First-principles data

MoTi4HfN6 (C2/m), neutral Hf-on-Ti antisite (site 2 of 2), 36-atom cell, from the pure elements by r²SCAN (remark: doubtful) → E_f 0.14 eV
In4NiPd (Fmmm), Mg atom occupying an In lattice site, 1 in 16 by r²SCAN → cell parameter a 9.001 Å, length of lattice vector b 9.002 Å, c-axis lattice parameter 11.59 Å, doped-site bond distance d_avg, averaged over the 4 nearest neighbours 2.743 Å, change in cell volume per atom -0.438 %